{"formula": "reaction 2 Al(CH3)3(g) + MoO2I2(g) → Mo(s) + 2 AlI(g) + 2 CO(g) + H2(g) + 4 CH4(g)", "xc": "CCSD(T) with measured sublimation enthalpies", "change in enthalpy on reaction, ΔH, at 298 K [eV]": 1.37}
{"formula": "reaction Ir(C2H4)2(acac)(g) + 16 H2O(g) → Ir(s) + 9 CO2(g) + 47/2 H2(g)", "case": "acac: acetylacetonate", "xc": "ωB97M-V with measured sublimation enthalpies", "remark": "this method missed its lab check", "change in enthalpy on reaction, ΔH, at 298 K [eV]": 6.45}
{"formula": "reaction Rh(acac)(CO)2(g) + 6 H2O(g) → Rh(s) + 3 CO2(g) + 4 CO(g) + 19/2 H2(g)", "case": "acac: acetylacetonate", "xc": "ωB97M(2) with measured sublimation enthalpies", "remark": "the same calculation in ωB97M-V missed its lab check", "change in enthalpy on reaction, ΔH, at 298 K [eV]": 5.11}
{"formula": "deposition of Ru(s) from RuCl4(g) and 4/3 SiH3CH3(g), releasing 4/3 SiCl3CH3(g) and 2 H2(g)", "xc": "ωB97M(2) with measured sublimation enthalpies", "remark": "the same calculation in ωB97M-V missed its lab check", "change in enthalpy on reaction, ΔH, at 298 K [eV]": -6.11}
{"formula": "reaction Ni(iPr-dad)2(g) + 3 Al(N(CH3)2)3(g) → NiAl3(s) + 3 HN(CH3)2(g) + 6 CH3CCH(g) + 10 HCN(g) + 31/2 H2(g)", "case": "iPr-dad: 1,4-diisopropyl-1,4-diazabutadiene", "xc": "ωB97M(2) with measured sublimation enthalpies and rev-vdW-DF2's formation energy of the solid", "remark": "the same calculation in ωB97M-V missed its lab check", "change in enthalpy on reaction, ΔH, at 298 K [eV]": 28.67}
{"formula": "the reaction Ni(acac)2(g) + 2 SiH3CH3(g) → NiSi2(s) + 2 CH3C(O)CHCCH2(g) + 2 HCHO(g) + 5 H2(g)", "case": "acac: acetylacetonate", "xc": "ωB97M(2) with measured sublimation enthalpies and rev-vdW-DF2's formation energy of the solid", "remark": "the same calculation in ωB97M-V missed its lab check", "change in enthalpy on reaction, ΔH, at 298 K [eV]": 6.24}
{"formula": "reaction Mo(C6H6)2(g) + Si2Cl6(g) + 3 H2(g) → MoSi2(s) + 2 C6H6(g) + 6 HCl(g)", "xc": "CCSD(T) with measured sublimation enthalpies and rev-vdW-DF2's formation energy of the solid", "change in enthalpy on reaction, ΔH, at 298 K [eV]": 0.98}
{"formula": "reaction 3 Mo(PF3)6(g) + 2 Si2Cl6(g) → Mo3Si(s) + 3 SiCl4(g) + 18 PF3(g)", "xc": "ωB97M(2) with measured sublimation enthalpies and rev-vdW-DF2's formation energy of the solid", "remark": "the same calculation in ωB97M-V missed its lab check", "change in enthalpy on reaction, ΔH, at 298 K [eV]": 7.33}